orthorhombic Eu₂SiO₄ was studied in r2SCAN+U, where its Curie temperature equals 18 K, its mean field temperature equals 24 K, its Curie Weiss temperature equals 24 K, its magnon bandwidth equals 2.9 meV, its spin wave stiffness equals 4.4 meV Å² and its exchange stiffness equals 0.26 pJ/m. In experiments on it, the Curie temperature is 7 K (orthorhombic) and the Curie-Weiss temperature is 10 K (orthorhombic, single crystal).
A native oxygen interstitial in cubic Sr₆SnO₈ (#225) (growth conditions most conducive to defect formation) was studied in r2SCAN with HSE06 band edges, where its formation energy with Fermi level at valence band top (charge +2) equals 0.83 eV and its formation energy with Fermi level at valence band top (charge +1) equals 0.42 eV.
Within HSE06 with a spin-orbit shift, the 2D heterostructure MoTe₂/BiBrTe is found to have a computed lower sheet's gap of 1.226 eV and a computed upper sheet's gap of 1.367 eV.
An indium monovacancy in tetragonal InAlSb₂ (#115) was studied in DFT-HSE06, where its transition level above valence band (+3/+1) equals 0.19 eV and its transition level below conduction band (+3/+1) equals 1.07 eV.
Within r2SCAN with HSE06 band edges, Gd on Nd's site in BaNdGaO4 (P212121) (in the growth that favours it most) (remark: further charges may be stable) is found to have a formation energy with Fermi level in mid gap of 0.18 eV.
Within DFT-r2SCAN, the ErAu/Ga₂AsSb(001) metal-semiconductor junction is found to have an interface energy of -0.15 J/m².
tetragonal Ti₂VNiIr₂Al₂ (#115) was studied in DFT-r2SCAN, where its Curie Weiss temperature equals -246 K.
Within r2SCAN+rVV10, trigonal W₂TeSeS₂ (#156) is found to have a states at Fermi level of 0.05 per eV per atom and an unenhanced Sommerfeld coefficient of 0.72 mJ/(mol K²).
Within r2SCAN with spin–orbit coupling, orthorhombic Ni₃RhIr₂ (#70) is found to have an orbital moments (spins along a, Rh) of 0.019 μB and an orbital moments (spins along c, Rh) of 0.020 μB.
The 193Ir Mössbauer spectrum of SrIrCuSi2 (I-4m2) was studied in DFT-r2SCAN, where its quadrupole splitting (Ir) equals -2.11 mm/s, its field gradient Vzz (Ir) equals -13.7 ×10²¹ V/m² and its field gradient's asymmetry (Ir) equals 0.00.
monoclinic PdP₂ (#15) was studied in GW (G₀W₀@r2SCAN), where its computed least direct gap equals 1.18 eV, its computed band gap with spin-orbit coupling equals 0.80 eV and its computed least direct gap with spin-orbit coupling equals 1.17 eV. Experimentally, it has a band gap of 0.65 eV.
FeTa2S6 (Cm) was studied in HSE06 with spin–orbit coupling, where its undoped Seebeck coefficient (900 K) equals -220 μV/K.
Within r2SCAN+rVV10, LiAl2Br8 (C2/m) is found to have a plasma frequency of 1.36 eV, a rms Fermi velocity of 2.77 ×10⁵ m/s, a resistivity times mean free path of 81.0 ×10⁻¹⁶ Ω m², a lowest plasma frequency of 0.09 eV, a highest plasma frequency of 2.34 eV and a resistivity times mean free path along best axis of 27.4 ×10⁻¹⁶ Ω m².
rhombohedral Ir₃Se₈ (#148) was studied in DFT-r2SCAN, where its field gradient Vzz (Ir) equals 9.58 ×10²¹ V/m², its field gradient's asymmetry (Ir) equals 0.83, its quadrupole coupling size (Ir) equals 189 MHz and its highest NQR line (Ir) equals 105 MHz.
Within DFT-r2SCAN, cubic Pd₆PtAg (#225) is found to have a lowest plasmon of 23.52 eV.
tetragonal Sr₂PtGa₄Sn₂ (#139) was studied in DFT-r2SCAN, where its field gradient Vzz (Pt) equals 2.36 ×10²¹ V/m² and its field gradient's asymmetry (Pt) equals 0.00.
the Pnna BiNbO₄(010)/R-3c Al₆Ge₅(10-11) interface was studied in r2SCAN+rVV10 with HSE06 band edges (remark: this method missed its lab check), where its conduction offset (film less substrate) equals 0.33 eV.
Within r2SCAN+rVV10 shifted to the HSE06 gap, monoclinic K₂CeScS₄ (#10) is found to have a computed onset above band gap of 0.06 eV, an onset of direct absorption at 10 per μm of 5.18 eV, a direct absorption at 589 nm of 0.00 per μm and an efficiency of an ideal solar cell 0.5 μm thick by direct absorption of 10.0 %.
Ta3Rh2Pt3 (Immm) was studied in DFT-r2SCAN, where its field gradient's asymmetry (Rh) equals 0.43.
Within DFT-HSE06, a hydrogen interstitial in tetragonal In₃AlSb₄ (#121) is found to have a transition level above valence band (+1/-1) of 0.53 eV and a transition level below conduction band (+1/-1) of 0.30 eV.
Within DFT-r2SCAN, the 197Au Mössbauer spectrum of Mg5Rh4Au (P4/mmm) is found to have a quadrupole splitting (Au) of -1.77 mm/s, a field gradient Vzz (Au) of -16.7 ×10²¹ V/m² and a field gradient's asymmetry (Au) of 0.00.
Within DFT-r2SCAN, BaGa2SiS6 (P1) is found to have a rms displacement at 298 K (Ba, a) of 0.143 Å, a rms displacement at 298 K (Ba, b) of 0.147 Å, a rms displacement at 298 K (Ba, c) of 0.143 Å, a rms displacement at 298 K (Ga, a) of 0.105 Å, a rms displacement at 298 K (Ga, b) of 0.099 Å and a rms displacement at 298 K (Ga, c) of 0.097 Å.
orthorhombic MgIrAl₂ (#63) was studied in DFT-r2SCAN, where its field gradient Vzz (Ir) equals -3.49 ×10²¹ V/m² and its field gradient's asymmetry (Ir) equals 0.83.
The 193Ir Mössbauer spectrum of MgNbIr2 (I4/mmm) was studied in DFT-r2SCAN, where its quadrupole splitting (Ir) equals 1.23 mm/s, its field gradient Vzz (Ir) equals 8.00 ×10²¹ V/m² and its field gradient's asymmetry (Ir) equals 0.00.
salesite Cu(IO₃)(OH) (300 K) was studied in r2SCAN+rVV10, where its heat capacity weighted anharmonic linewidth percent of frequency equals 1.8.
tetragonal Sr₅Si₂As (#140) was studied in DFT-r2SCAN, where its energy of formation equals -0.74 eV per atom.
trigonal KNaIrBr₆ (#149) was studied in r2SCAN+rVV10, where its computed band gap with spin-orbit coupling equals 0.22 eV.
Within r2SCAN with HSE06 band edges, a tungsten dopant on a tin site in rutile SnO₂ (growth conditions most conducive to defect formation) (remark: further charges may be stable) is found to have a formation energy with Fermi level at valence band top (charge +2) of -4.72 eV.
Within r2SCAN with spin–orbit coupling, tetragonal Ca₂CrNi₃P₄ (#115) is found to have an orbital moments (spins along c, Cr) of -0.018 μB and an orbital moments (spins along a, Cr) of 0.001 μB.
Within DFT-r2SCAN, SrCa2Ge (Cmcm) is found to have a states at the Fermi level of 0.21 per eV per atom.
Within r2SCAN+rVV10 with HSE06 band edges, a cadmium monovacancy in cubic Cd₄TeSe₃ (#215) (remark: further charges may be stable) is found to have a transition level above valence band (+2/0) of 0.29 eV, a transition level below conduction band (+2/0) of 1.11 eV, a transition level above valence band (-1/-2) of 0.72 eV and a transition level below conduction band (-1/-2) of 0.68 eV.
Within DFT-r2SCAN, trigonal CsTlIrF₆ (#149) is found to have a mean Bader basin volume (Cs) of 38.8 Å³, a mean Bader basin volume (Tl) of 32.1 Å³, a mean Bader basin volume (Ir) of 12.4 Å³ and a mean Bader basin volume (F) of 16.9 Å³.